Simulation summary

When Sr on Al's site in wurtzite AlN (space group P63mc) (net spin 1 μB at charge 0 and 0 μB at charge -1) is calculated with HSE06 (remark: such values missed their lab check), the emission width at 0 K (electron capture at charge 0) is 0.50 eV.
We ran rev-vdW-DF2 on r²SCAN+rVV10 geometries on the reaction Ge-Ge + HCl → Ge-Cl + H-Ge of one molecule with one Ge-Ge bond in GeSe (amorphous) (averaged over 3 representative bonds) (remark: the same calculation in r2SCAN+rVV10 missed its lab check on reaction energies; a learned potential made the glass; many such bonds gave no path) and found that its reaction energy (from the free gas and the empty glass, negative if favourable) is 0.94 eV.
When an O atom (bonded to 2 Ga and 1 Zn; 3.61 Å from the defect) at an O vacancy holding two H (charge +2; as one H on metal and a hydroxyl; the missing O was bonded to 2 In and 2 Ga; nearest metals Ga at 1.9 Å, Ga at 2.4 Å, In at 2.5 Å, In at 3.0 Å and In at 3.4 Å) in a-InGaZnO (In:Ga:Zn = 2:3:1) is calculated with LAK on r²SCAN geometries (remark: such values missed their lab check; a learned potential made the glass), the quadrupole coupling C_Q of ¹⁷O is 4.22 MHz.
We ran ωB97M-V/SMD//B3LYP-D4 on the aqueous cleavage of the In-O bond of In(OH)2(H2O)-OSn(OH)3 (a cluster model of an oxide of In, Ga, Zn or Sn, such as IGZO or ITO) by H2O2 (keeping its O-O bond) (3 additional explicit H₂O, etchant at 1 mol L⁻¹, path starting with binding of the new group at the metal center) (remark: this method missed its lab check; includes the metal's uptake of water; the metal may hold too few waters; forms with a further bridge, which can be much lower, were left out) and found that its Gibbs energy of the reactant complex relative to the separated reactants (25 °C) is -92.9 kJ/mol, its Gibbs energy of the first transition state relative to the separated reactants (In-O forms, 25 °C) is -68.2 kJ/mol, its Gibbs energy of the intermediate relative to the separated reactants (with the bond whole and a new group other than water on the metal, 25 °C) is -90.6 kJ/mol, its Gibbs energy of the second transition state relative to the separated reactants (In-O breaks, 25 °C) is -40.7 kJ/mol and its Gibbs energy of the product complex relative to the separated reactants (25 °C) is -58.3 kJ/mol.
When monoclinic P21/c Hf₀.₅Zr₀.₅O₂ co-doped with La (9.38%) and V (9.38%) on the cation sublattice (cell and ions relaxed to zero stress, single Hf₁₃Zr₁₃La₃V₃O₆₄ SQS cell) is calculated with LDA (remark: not checked against measurements), the shortest edge of the pseudocubic cell is 5.088 Å, the middle edge of the pseudocubic cell is 5.161 Å and the longest edge of the pseudocubic cell is 5.296 Å.
When ZnTe:Cu (F-43m, N_Cu = 5.6×10²⁰ cm⁻³, 3.12% of Zn sites) (periodically repeated neutral impurity, at the pure host's r2SCAN+rVV10 lattice constants, SOC not included) is calculated with TASK on r²SCAN geometries (remark: not checked against measurements), the Fermi level below the valence band edge is 0.128 eV and the Fermi level below the conduction band edge is 2.637 eV.
We ran optB88-vdW//rev-vdW-DF2 on CH₃N(CH₃)CH₂CHN(CH₃)CH₃* → CH₃N(CH₃)CHCH₂* + N(CH₃)₂* on Al-terminated NiAl(100) (remark: the same calculation in rev-vdW-DF2 missed its lab check) and found that its activation barrier from the adsorbed reactant is 0.72 eV.
Measurements on Co (fcc, Fm-3m) find a work function of 5 eV. When a (1 1 2) slab of cubic Co (space group Fm-3m) (off-cut from (111), not reconstructed) is calculated with r²SCAN+rVV10 on rescaled PBEsol geometries (remark: not checked against measurements), the work function is 4.69 eV.
We ran HSE06 on r²SCAN geometries on an O atom (bonded to 3 In; 3.13 Å from the defect) at an O vacancy holding one H (charge -1; as H on metal; the missing O was bonded to 3 In; nearest metals In at 1.7 Å, In at 1.9 Å, In at 2.2 Å, In at 3.3 Å and In at 3.7 Å) in a-In₂O₃ (remark: such values missed their lab check; a learned potential made the glass; the structure isn't a minimum in HSE06; it may ionize in a larger cell; metals trap two of the electrons, and in HSE06 such forms are almost never as stable as charge +1) and found that its quadrupole coupling C_Q of ¹⁷O is 5.19 MHz.
When a defect pair of a Mg atom occupying a Si lattice site and an Al atom occupying a Si lattice site in beta-Si₃N₄ (most favourable atomic arrangement for each defect charge) is calculated with r2SCAN (remark: the pair may not be bound; the supercell may bias an open shell's anisotropy; not checked against measurements), the lowest principal value of the elastic dipole (positive if it expands the crystal) (charge -2, Fermi level at the valence band top) is 18.2 eV, the middle principal value of the elastic dipole (positive if it expands the crystal) (charge -2, Fermi level at the valence band top) is 25.2 eV and the highest principal value of the elastic dipole (positive if it expands the crystal) (charge -2, Fermi level at the valence band top) is 26.9 eV.
We ran transition-state theory on r²SCAN+rVV10 on one H2 molecule in Hf₂Si₂O₅N₂ (amorphous) (at one cell's bottleneck, in a ring of 3 Hf, 4 Si, 3 N and 4 O atoms, centred 1.86 Å from the nearest atom of the undisturbed glass, closest contact H to O 2.13 Å) (remark: not checked against measurements; a learned potential made the glass; uncertain by an order of magnitude or more; a real film may be far more permeable) and found that its log10 of the permeability in mol/(m s Pa) (that cell's, dilute gas, 25 °C) is -27.7, its log10 of the permeability in mol/(m s Pa) (that cell's, dilute gas, 200 °C) is -22.4, its log10 of the permeability in mol/(m s Pa) (that cell's, dilute gas, 400 °C) is -19.6 and its log10 of the permeability in mol/(m s Pa) (that cell's, dilute gas, 900 °C) is -16.7.
When an Os atom occupying a Ti lattice site in rutile TiO₂ (space group P4₂/mnm) (charge +2, spin 1, about C2h symmetry, nucleus: Os with 6 O at 1.87 to 1.95 Å, part of the defect and with the most spin) is calculated with PBEsol on HSE06 geometries (remark: transition-metal guests' couplings missed their lab check; much of the isotropic part may be the PAW potential's error; the PAW potential made test molecules' isotropic parts too large; the orbital term is left out, and may be large; the isotropic part lacks core polarization), the isotropic ¹⁸⁹Os hyperfine coupling a is -193 MHz.
When the dissociation of adsorbed H₂O into adsorbed OH and H on CH₂CHCH₂-precovered Rh(111) (3.0 CH₂CHCH₂ per nm²) (1.01 nm² surface supercell) is calculated with rev-vdW-DF2 (remark: this method missed its lab check on clean surfaces' barriers; it binds differently on the clean surface), the energy of the transition state less that on the clean surface, both relative to the gas is -0.04 eV.
When the Ga recoil in cubic GaP (space group F-43m) (11.9 eV PKA bonded to 4 P, 144-atom supercell, 0 K, recoil along [0.34 0.92 -1], 49° from the direction to a bonded neighbor, impact parameter 1.0 Å relative to the Ga atom 3.7 Å ahead, single trajectory) is calculated with PBEsol on r²SCAN geometries (remark: not checked against measurements), the energy stored in the relaxed damage is 5.56 eV.
We ran PBE0-D3(BJ)//ωB97X-D3(BJ) on the gas-phase dissociative ionization e⁻ + Hf(OMe)4(NMe3) → Hf(OMe)4 + NMe3⁺ + 2 e⁻ (remark: not checked against measurements) and found that its thermochemical threshold energy at 0 K is 8.26 eV.
When an O atom (bonded to 1 Ga and 2 Zn; 3.71 Å from the defect) at an O vacancy (charge 0; the missing O was bonded to 2 Ga and 1 Zn; nearest metals Zn at 1.3 Å, Ga at 1.6 Å, Ga at 2.8 Å, Ga at 3.2 Å and Ga at 3.5 Å) in amorphous Ga-Zn mixed oxide with a molar Ga-to-Zn ratio of 2:1 is calculated with HSE06 on r²SCAN geometries (remark: such values missed their lab check; a learned potential made the glass; includes a lasting rearrangement of the glass), the quadrupole coupling C_Q of ¹⁷O is 4.53 MHz.
We ran rev-vdW-DF2 on r²SCAN+rVV10 geometries on the reaction Si-O + H2 → Si-H + H-O of one molecule with one Si-O bond in Al₂SiO₅ (amorphous) (at a 1.62 Å scissile bond chosen as representative, where the attacked silicon has 5 O ligands and the leaving oxygen binds 1 Si and 2 Al at 93° and 132° to the bond) (remark: barely checked against measurements; a learned potential made the glass; other bonds change too; probably about 0.2 eV too low, to judge by coupled cluster on molecules; the search is unsure in glasses with a metal; the attacked bond doesn't fully break) and found that its transition-state energy (relative to the free gas and the empty glass) is 2.86 eV and its activation barrier (from the molecule's lowest state beside the bond) is 2.52 eV.
We ran PBEsol on perovskite CaTiO3 with 1 La for Ca and 1 Sc for Ti in 8 formula units (one quasi-random cell, stress-free, space group P1, pseudocubic axes a ≤ b ≤ c) (remark: the same calculation in PBEsol on the r2SCAN+rVV10 structure missed its lab check) and found that its optical permittivity along a is 5.94, its optical permittivity along b is 5.92 and its optical permittivity along c is 5.88.
When the band of the Si-O stretch of O bonded to Si and Y (the higher in wavenumber of 2 such; one mode per cell) at the reacting site after the step Y-O-H* + HfCl4 → Y-O-HfCl3* + HCl (earlier: YCp3 binds at O-H and loses Cp as CpH, then H2O replaces the grafted group's Cp with OH, releasing CpH (twice)) on OH-terminated α-cristobalite SiO₂(101) with 4.9 single Si-OH groups per nm² (1.6 nm² supercell) is calculated with r²SCAN+rVV10 (remark: such values missed their lab check in r2SCAN+rVV10; one OH had gained or lost an atom beforehand, which the equation doesn't show; the product may have lower forms), the harmonic wavenumber is 1085 cm-1 and the harmonic wavenumber with D in place of H is 1084 cm-1.
When Pd diffusing by the vacancy mechanism in tetragonal Al₃Nb (space group I4/mmm) (substituting for Al, as a complex with a vacant Al site) is calculated with optB86b-vdW on r²SCAN geometries (remark: the same calculation in r2SCAN missed its lab check), the activation energy of diffusion at a fixed vacancy concentration is 2.10 eV.
When C on O's site next to Ga on Zr's site in monoclinic ZrO2 (space group P21/c) (charge +2, spin 1/2, on the O site with 3 Zr at a mean 2.09 Å, about C1 symmetry, nucleus: Ga with 1 C at 1.90 Å and 4 O at 1.93 to 2.04 Å, part of the defect, 1.9 Å from the atom with the most spin) is calculated with HSE06, the quadrupole coupling eQVzz/h of ⁶⁹Ga is -29.1 MHz, the field-gradient asymmetry η is 0.79, the net spin on the atom (in its Voronoi cell) is 0.033 electrons, the net s spin on the atom (in its PAW sphere) is 0.016 electrons, the net p spin on the atom (in its PAW sphere) is 0.015 electrons and the net d spin on the atom (in its PAW sphere) is 0.008 electrons.
When Si_C at the Si core of the vacancy-type Frank partial in hexagonal SiC (space group P6₃mc) (4H polytype, b = 1/4[0001], line direction ⟨11-20⟩, fault plane (0001), lowest-energy core found, one defect every 12.3 Å along the line) is calculated with r2SCAN, the distance from Si to its nearest atom (in the bulk, charge 0) is 2.15 Å, the Löwdin charge of Si (in the bulk, charge 0) is -0.21 e and the relaxation volume (in the bulk, charge 0) is 15.7 Å³.
We ran PBE0-D3(BJ)//ωB97X-D3(BJ) on the gas-phase dissociative electron attachment e⁻ + CrO2(OiPr)2 → CrO(OiPr)2 + O⁻ (remark: not checked against measurements; the double hybrid and the other functionals disagree) and found that its thermochemical threshold energy at 0 K is 2.83 eV.
When a Nb atom occupying a Ga lattice site in beta-Ga₂O₃ (octahedral Ga site, charge state +1, 1 unpaired electron) is calculated with r2SCAN, the distance from Nb to O (the 5th to 6th nearest O) is 2.16 Å and the stretching force constant between Nb and O (the 5th to 6th nearest O) is 4.1 eV/Å².
When a defect pair of a substitutional S atom and a substitutional Au atom in Si (net magnetization 2 μB (q = +1), 1 μB (q = 0)) is calculated with HISS + one-dimensional multiphonon theory with HSE06 coupling (remark: the spin is unsure; from an extrapolated curve; other routes probably dominate; depends on where the coupling is taken; such values missed their lab check badly, and real capture can be far faster), the direct multiphonon capture cross-section at 300 K (electron capture at charge +1) is 9.6e-23 cm².
When a defect pair of a F atom occupying an O lattice site and a F atom occupying an O lattice site in alpha-quartz GeO₂ (most favourable atomic arrangement for each defect charge) is calculated with HSE06 (remark: the pair may not be bound; its two charges lie on unlike sites or axes; not checked against measurements), the transition level above valence band (0/-2) is 5.40 eV.
When a defect pair of the F interstitial and a substitutional In atom in Ge (most favourable atomic arrangement for each defect charge) is calculated with HSE06 (remark: the pair may not be bound), the relaxation volume (charge -2, Fermi level at the valence band top) is 19.7 Å³, the relaxation volume (charge -2, Fermi level at the conduction band bottom) is 3.3 Å³, the slope of the formation energy with tensile biaxial strain in the (001) plane (charge -2, Fermi level at the valence band top) is -116 meV/%, the slope of the formation energy with tensile strain under uniaxial stress along [110] (charge -2, Fermi level at the valence band top, minimum over orientations) is -62 meV/% and the slope of the formation energy with tensile strain under uniaxial stress along [110] (charge -2, Fermi level at the valence band top, maximum over orientations) is -51 meV/%.
When a Ru atom (in a molecule with no bond to the surface; bonded to 7 C) of intact adsorbed tricarbonyl(1,3-cyclohexadiene)ruthenium on α-Al₂O₃ (0001) (hydroxylated, bridging OH: 15.3 nm⁻²) (adsorbed at an areal density of 0.73/nm²) is calculated with r²SCAN ΔSCF on r²SCAN+rVV10 geometries (remark: not checked against measurements; less sure for a transition metal in a compound), the core-level Ru 3d5/2 binding-energy shift (relative to Ru bonded to 7 C in gaseous Ru(chd)(CO)3) is -0.85 eV, the initial-state part of the Ru 3d5/2 shift (relative to Ru bonded to 7 C in gaseous Ru(chd)(CO)3) is -0.13 eV and the final-state (screening) part of the Ru 3d5/2 shift (relative to Ru bonded to 7 C in gaseous Ru(chd)(CO)3) is -0.72 eV.
When intergranular diffusion of silicon along the Σ5(310)[001] symmetrical tilt boundary of bcc tungsten is calculated with PBEsol (remark: the same calculation in r2SCAN missed its lab check), the segregation energy from its most stable site in bulk W (negative if bound) is -0.95 eV.
We ran r²SCAN ΔSCF on HSE06 geometries on an O atom (bonded to 2 Hf at 2.07 to 2.32 Å and 2 Zr at 2.10 to 2.28 Å; 2.5 Å from the defect's centre; 5.4 Å into the orthorhombic Hf0.5Zr0.5O2 from the interface) at an O vacancy (charge 0; 4.5 Å into the orthorhombic Hf0.5Zr0.5O2 from the interface) in a stack of orthorhombic-phase (100) Hf₀.₅Zr₀.₅O₂ on top of a-SiO₂ (remark: atoms' shifts narrowly missed their lab check; one small model of the interface; the alloy is an ordered stand-in) and found that its core-level O 1s binding-energy shift (relative to the same atom without the defect) is 0.02 eV.
When the protolytic elimination of HCl from WH₃Cl₂ + H₂ to form WH₄Cl in the gas phase is calculated with collision-limit rate theory on ωB97M-V//ωB97X-D3(BJ) (remark: this method missed its lab check on rates; no saddle was found, and the real rate may be far lower; a second search found a slower path, over a saddle; strong spin-orbit coupling is left out), the log10 of an upper bound on the reaction probability per collision (100 °C, high-pressure limit) is -18.3, the log10 of an upper bound on the reaction probability per collision (200 °C, high-pressure limit) is -14.2, the log10 of an upper bound on the reaction probability per collision (300 °C, high-pressure limit) is -11.6 and the log10 of an upper bound on the reaction probability per collision (400 °C, high-pressure limit) is -9.8.
When Nb diffusing by the vacancy mechanism in tetragonal Al₃Ru₂ (space group I4/mmm) (starting from Nb_Ru + V_Ru, lowest-energy pair with Nb moved to the Al site) is calculated with optB86b-vdW on r²SCAN geometries (remark: not checked against measurements; the host rearranges differently round the pair and the lone vacancy), the solute-vacancy binding energy (positive if they attract) is 0.18 eV.